DFT results

formula; system; method; remark; mean length of the stretching bonds [Å]
α-cristobalite SiO2(101) slab bearing 4.9 single silanols (≡Si-OH) per square nanometer of surface; "band of the symmetric Si-C stretch of CH3 bonded to Si (mixed with the symmetric Si-O stretch of O bonded to two Si; one mode per cell) at the reacting site before the step O-SiMe3* + MoO2Cl2 → O-MoO2Cl* + SiMe3Cl (earlier: SiMe3(NMe2) binds at O-H and loses NMe2 as HNMe2), A_cell = 1.6 nm²"; DFT-PBEsol; -; 1.864
amorphous Si3N4 with surface NH2 (4.3 nm⁻²) and NH (4.3 nm⁻²); band of the antisymmetric N-H stretch of hydrogen-bonded NH2 bonded to Si (one mode per cell) at the reacting site before the step N-H* + Hf(NMe2)4 → N-Hf(NMe2)3* + HNMe2, A_cell = 1.2 nm²; rev-vdW-DF2; one small patch, and a learned potential made the glass; 1.017
a-InGaZnO4 surface at a coverage of 6.9 OH/nm²; "band of the Al-O stretch of OH bonded to Al (mixed with the skeletal bend at Ga bonded to five O; the lower in wavenumber of 2 such; one mode per cell) at the reacting site after the step O-AlMe(OiPr)* + H2O → O-Al(OH)(OiPr)* + CH4 (earlier: AlMe2(OiPr) monomer binds at O-H and loses Me as CH4), A_cell = 1.2 nm²"; rev-vdW-DF2; "one small patch, and a learned potential made the glass; the product may have lower forms"; 1.718